Compound, Symmetry, System, Method, Remark, Result
Mn6NiBi2, P-62m, -1% biaxial strain in the (10-10) plane, rev-vdW-DF2, -, density of states within about 0.2 eV of the Fermi level 0.574 states/eV per atom; largest spin moment on one atom 3.608 μB
Fe9Al2Zn, P-3m1, -, HSE06, doubtful, volume 13.0 Å³ per atom
PbSiCSn, "Pmm2, no. 25", -, LDA, -, density of states within about 0.2 eV of the Fermi level 0.293 states/eV per atom
Ta3Fe2Cu, "P4/mmm, no. 123", -, r²SCAN, -, magnetic moment 0.36 μB per atom
ReIr3, "P63/mmc, no. 194", -, GGA-PBEsol, -, formation energy -0.15 eV per atom
V5MoC4, "P4/m, no. 83", -, RPA@r²SCAN, -, formation energy -0.28 eV per atom
ordered Zr0.5Ti1.5B, "P-1, no. 2", +0.75% (100) biaxial strain, HSE06, -, "density of states within about 0.4 eV of the Fermi level 0.443 states/eV per atom; energy relative to the unstrained cell 1.793 meV/atom; mean in-plane stress, positive in tension 2.665 GPa"
W2Au, "C2/m, no. 12", -, vdW-DF-cx, -, density of states within about 0.2 eV of the Fermi level 0.705 states/eV per atom
AgCdAlTe3, "Cm, no. 8", -, LDA, -, electron effective mass 0.07 electron masses
Ba2MnNbO6, "Fm-3m, no. 225", "AFM, alternating (001) planes", r²SCAN, -, density 6.461 g/cm³; mean distance to the nearest neighbour 2.137 Å
LaPbBi2, P4/mmm, -, LDA, -, calculated band gap 0.00 eV
PdPt3Si4, "P-1, no. 2", -4.5% [100] uniaxial strain, GGA-PBEsol, -, volume 14.6 Å³ per atom